First-principles data

crystal	case	method	remark	result
V_O + H near the interface of a-SiO<sub>2</sub> on a-InGaZnO<sub>4</sub>	3.1 Å deep in a-InGaZnO<sub>4</sub>, measured from interface 2	DFT (r2SCAN)	one site in one model; the passivant doesn't stay bonded at the defect; its depth differs with its charge; this method missed its lab check	O–H bond length in charge state +3 1.004 Å; ω<sub>e</sub> of the O-H stretch, charge state +3 2951 cm^-1; anharmonic ν(O-H), q = +3 2507 cm^-1; harmonic O-D stretching-mode wavenumber in the +3 charge state 2149 cm^-1; anharmonic O-deuterium stretching vibrational frequency in the +3 charge state 1922 cm^-1
oxygen-vacancy–hydrogen complex near the interface of Al<sub>2</sub>O<sub>3</sub>-capped GaN(0001)	amorphous Al<sub>2</sub>O<sub>3</sub> on GaN(0001) (Ga face), interface no. 1, 2.7 Å from the interface into the Al<sub>2</sub>O<sub>3</sub>	DFT (r2SCAN)	one site in one model; the passivant doesn't stay bonded at the defect; its depth differs with its charge; this method missed its lab check	O–H bond length in charge state +3 0.968 Å; ω<sub>e</sub> of the O-H stretch, charge state +3 3716 cm^-1; anharmonic ν(O-H), q = +3 3541 cm^-1; harmonic O-D stretching-mode wavenumber in the +3 charge state 2705 cm^-1; anharmonic O-deuterium stretching vibrational frequency in the +3 charge state 2612 cm^-1
Sn_Ga-H complex near the a-HfO<sub>2</sub>/a-InGaZnO<sub>4</sub> interface	2.4 Å deep in a-InGaZnO<sub>4</sub>, measured from interface 2	DFT (r2SCAN)	one site in one model; this method missed its lab check	O–H bond length in charge state +2 1.025 Å; ω<sub>e</sub> of the O-H stretch, charge state +2 2536 cm^-1; harmonic O-D stretching-mode wavenumber in the +2 charge state 1847 cm^-1; anharmonic O-deuterium stretching vibrational frequency in the +2 charge state 1483 cm^-1
Si on Ga's site with added H near the interface of amorphous SiO2 on β-Ga2O3(-201)	β-Ga<sub>2</sub>O<sub>3</sub>, 2.5 Å from interface 1	DFT (r2SCAN)	one site in one model; its depth differs with its charge; this method missed its lab check	O–H bond length in charge state +2 0.993 Å; ω<sub>e</sub> of the O-H stretch, charge state +2 3172 cm^-1; anharmonic ν(O-H), q = +2 2829 cm^-1; harmonic O-D stretching-mode wavenumber in the +2 charge state 2309 cm^-1; anharmonic O-deuterium stretching vibrational frequency in the +2 charge state 2131 cm^-1
an O dangling bond (backed by two Al) with added H near the interface of amorphous Al2O3 on monolayer WSe2	1.3 Å into the amorphous Al2O3 from interface 1	r2SCAN+rVV10	one site in one model; this method missed its lab check	O–H bond length in charge state 0 0.965 Å; ω<sub>e</sub> of the O-H stretch, charge state 0 3739 cm^-1; anharmonic ν(O-H), q = 0 3552 cm^-1; harmonic O-D stretching-mode wavenumber in the 0 charge state 2722 cm^-1; anharmonic O-deuterium stretching vibrational frequency in the 0 charge state 2623 cm^-1